Within PBEsol, FeCuSn in Cmcm is found to have a mass per unit volume of 9.209 g/cm^3, a mean NN distance of 2.544 Å, an a-axis lattice constant of 4.314 Å, a unit-cell parameter b of 7.511 Å, a cell parameter along the c axis of 5.301 Å and an avg. NN distance at the Sn site (11 neighbors) of 2.705 Å.